DFT results

- Cs2NaCoC6N6 (Fm-3m, no. 225), +3.6% biaxial strain in the (001) plane: GLLB-SC (remark: doubtful) hole effective mass (harmonic mean over directions) 7.108 m_e
- SrZrWO6 (P312, no. 149): LDA (remark: doubtful) hole effective mass (harmonic mean over directions) 3.062 m_e
- discandium trisulfide (Sc2S3) (Fddd, no. 70): PBEsol hole effective mass (harmonic mean over directions) 0.425 m_e
- trilead tetraoxide (Pb3O4) (Pbam, no. 55), +1% biaxial strain in the (001) plane: r2SCAN+rVV10 hole effective mass (harmonic mean over directions) 0.482 m_e, strain energy 1.003 meV/atom, ⟨σ_∥⟩ (tension positive) 0.918 GPa
- Y3Cu3SeS5 (P31m): r2SCAN+D3(BJ) hole effective mass (harmonic mean over directions) 0.674 m_e
- cesium hexafluoroiodate(V) (CsIF6) (R-3m, no. 166): r²SCAN (remark: doubtful) hole effective mass (harmonic mean over directions) 5.013 m_e
- Cs2MgCdP2 (P-4m2, no. 115): HLE17 (remark: doubtful) hole effective mass (harmonic mean over directions) 0.817 m_e
- anosovite-type tritantalum pentanitride, -0.5% biaxial strain in the (100) plane: r²SCAN hole effective mass (harmonic mean over directions) 0.559 m_e, strain energy 0.842 meV/atom, ⟨σ_∥⟩ (tension positive) -1.914 GPa
- C2H8CaN2O4Te2 (P21/c), at 8 GPa: HLE16 hole effective mass (harmonic mean over directions) 1.953 m_e
- SnGeSi4N8 (Pm): WC hole effective mass (harmonic mean over directions) 1.273 m_e
- CaMgPH (R-3m): PBEsol hole effective mass (harmonic mean over directions) 0.357 m_e, G_H 39.07 GPa, polycrystalline Young's modulus (Hill) 94.18 GPa, elastic modulus C11 113.3 GPa, elastic modulus C12 36.55 GPa
- Pb2Mg6Se4Te3S (Fmm2, no. 42): PBEsol+D3(BJ) (remark: doubtful) hole effective mass (harmonic mean over directions) 1.915 m_e
- SrPdBr6 (R-3, no. 148): r²SCAN hole effective mass (harmonic mean over directions) 3.940 m_e, G_H 8.85 GPa, polycrystalline Young's modulus (Hill) 23.68 GPa, elastic modulus C11 36.20 GPa, elastic modulus C12 15.60 GPa
- Zn4S2SeTe (Pm, no. 6), -2.4% biaxial strain in the (001) plane: PBEsol hole effective mass (harmonic mean over directions) 0.283 m_e, strain energy 9.648 meV/atom, ⟨σ_∥⟩ (tension positive) -2.949 GPa
- C6H5BrN2 (P-1, no. 2): EV93 (remark: doubtful) hole effective mass (harmonic mean over directions) 4.715 m_e
- BaSF (C2/m): WC (remark: doubtful) hole effective mass (harmonic mean over directions) 2.451 m_e
- Sc2GaAl2N5 (I-4m2): PBEsol (remark: doubtful) hole effective mass (harmonic mean over directions) 0.922 m_e
- Ti3Ni3PtSb4 (Cm, no. 8), on the lattice of Ti3Ni3PtBi4: r²SCAN hole effective mass (harmonic mean over directions) 0.759 m_e
- Bi2Sb4O8BrCl (I4/mmm, no. 139), on the lattice of In2Sb4O8BrCl: r²SCAN hole effective mass (harmonic mean over directions) 0.624 m_e, G_H 51.50 GPa, polycrystalline Young's modulus (Hill) 133.6 GPa, elastic modulus C11 271.1 GPa, elastic modulus C12 69.10 GPa
- CsIO3 (R3m): PBEsol hole effective mass (harmonic mean over directions) 0.808 m_e
- ZrP2O6H2 (P-3m1, no. 164), +1.6% biaxial strain in the (0001) plane, other dimensions held: HSE06+D3 (remark: doubtful) hole effective mass (harmonic mean over directions) 1.957 m_e
- SnSiO4 (P312), -3% biaxial strain in the (0001) plane: PBEsol hole effective mass (harmonic mean over directions) 1.029 m_e, strain energy 8.597 meV/atom, ⟨σ_∥⟩ (tension positive) -1.997 GPa
- C4H10Se (P1), on the lattice of C4H10S: MS-PBEl hole effective mass (harmonic mean over directions) 3.388 m_e
- C9H9ClN2O2 (P-1, no. 2), +1.6% biaxial strain in the (001) plane: r2SCAN+D3(BJ)-ATM hole effective mass (harmonic mean over directions) 2.738 m_e, strain energy 0.234 meV/atom, ⟨σ_∥⟩ (tension positive) 0.224 GPa
- Cs2KYBr6 (Fm-3m, no. 225), +3.6% biaxial strain in the (001) plane: r²SCAN (remark: doubtful) hole effective mass (harmonic mean over directions) 2.007 m_e
- ZrSSe (P63mc): rev-vdW-DF2 hole effective mass (harmonic mean over directions) 0.310 m_e, G_H 20.39 GPa, polycrystalline Young's modulus (Hill) 51.12 GPa, elastic modulus C11 118.8 GPa, elastic modulus C12 25.77 GPa
- magnesium pyrovanadate (Mg2V2O7) (P-1, no. 2), -3% biaxial strain in the (001) plane: PBEsol (remark: doubtful) hole effective mass (harmonic mean over directions) 2.759 m_e
- KZnInCl6 (P312, no. 149): optPBE-vdW hole effective mass (harmonic mean over directions) 2.535 m_e, G_H 8.65 GPa, polycrystalline Young's modulus (Hill) 22.97 GPa, elastic modulus C11 47.03 GPa, elastic modulus C12 23.76 GPa
- NaAg3HfTe4 (P-43m, no. 215): r²SCAN hole effective mass (harmonic mean over directions) 0.507 m_e, G_H 7.38 GPa, polycrystalline Young's modulus (Hill) 20.42 GPa, elastic modulus C11 42.99 GPa, elastic modulus C12 22.16 GPa
- SO2 (Aea2), +2% uniaxial strain along [010], other dimensions held: PBEsol+D3(BJ) hole effective mass (harmonic mean over directions) 1.732 m_e, longitudinal stress in uniaxial tension (+) or compression (−) 0.616 GPa
- C3H3BrO2 (Cmc21, no. 36), at 3 GPa: PBEsol+D4 hole effective mass (harmonic mean over directions) 2.697 m_e
- Pb3CdSSe3 (Imm2, no. 44), -1% uniaxial strain along [100]: r2SCAN+rVV10 hole effective mass (harmonic mean over directions) 0.230 m_e, strain energy 0.571 meV/atom, longitudinal stress in uniaxial tension (+) or compression (−) -0.675 GPa